Simulation summary

SiO2 on Si(110), Si atom (bonded to 4 Si at 2.33 to 2.38 Å; 3.8 Å from the defect's centre; 8.5 Å into the Si from the interface) at a Si vacancy (charge -1; spin moment 1 μB; 6.7 Å into the Si from the interface) in a stack / PBEsol ΔSCF on HSE06 geometries (remark: atoms' shifts narrowly missed their lab check; one small model of the interface; the mean of any spin-split line; the frozen core made Si's shifts 12% too large in test molecules) / core-level Si 2p binding-energy shift (relative to the same atom without the defect) -0.39 eV